Calculated properties

## Sc3Co (Cmcm)
DFT-LDA results
heat of formation: -0.24 eV per atom

## BeGaBS4 (I-4)
DFT (r2SCAN) results
heat of formation: -0.81 eV per atom

## Tl$_{3}$AsO$_{4}$ (P6$_{3}$mc)
DFT (PBE) results
heat of formation: -1.04 eV per atom

## MnPaF$_{7}$ (Imma)
r²SCAN+U results
heat of formation: -3.63 eV per atom

## CsPtTl (P63/mmc)
DFT (PBE) results
heat of formation: -0.08 eV per atom

## ErS2 (P-62m)
DFT (r2SCAN) results
heat of formation: -1.68 eV per atom

## Cs$_{2}$SF$_{6}$ (P4mm)
DFT (r2SCAN) results
heat of formation: -2.24 eV per atom

## Gd$_{2}$GaAlO$_{6}$ (R$\bar{3}$)
r²SCAN+rVV10 results
heat of formation: -3.31 eV per atom